Calculated properties

We ran RPBE at r2SCAN's lattice on the O(C) defect in 4H-silicon carbide (#186) (4H polytype, charge +1, Cs symmetry, atom: the defect's O, with 3 Si as neighbours) and found that its Einstein frequency along the stiffest axis (all other atoms fixed) is 430 cm-1.